Q: What does HSE06 give for Ta4AlS8 (F-43m)?
A: The electronic DOS in a window of about ±0.4 eV centered on the Fermi energy is 0.378 states/eV per atom.

Q: What does PBEsol+DMFT give for SrRh4P3 (P4/mmm)?
A: The long-time d-shell moment in the paramagnet (maximum over sites) is 0.046 μ_B and the maximum equal-time d-shell moment is 1.199 μ_B.